First-principles data

crystal, space group, system, method, result
C11H12FIN4O3, P1, P = 0.5 GPa, HSE06+D3(BJ), computed minimum vertical band gap 4.011 eV; harmonic mean of the directional hole effective masses 2.233 m0
Ta2Ti2BiSb, I4mm, -, PET-MAD-S 1.6 (machine-learned potential), volume per atom 21 A^3/atom
SbVO4, I41/a, -, HSE06, computed VBM–CBM gap 2.0 eV
AuSi2, Pbca, -, LDA, computed VBM–CBM gap 0.0 eV